vacuum-separated Hf₀.₅Zr₀.₅O₂ (010) slab containing 6 cation planes and constructed from the non-centrosymmetric orthorhombic structure (space group Pca2_1), polar axis c, Hf and Zr in alternate planes, 2×1 cell, bare, doped with 1 Ti for Hf per 53 Å² cell, dopants in the second cation layer by r2SCAN+rVV10 (remark: not checked against measurements) → effective coordination number averaged over Ti sites 5.7, average Ti bond length 1.953 Å, average atoms-in-molecules (AIM) charge on titanium 2.34 e, average change in bond vectors far from the dopants 0.02 Å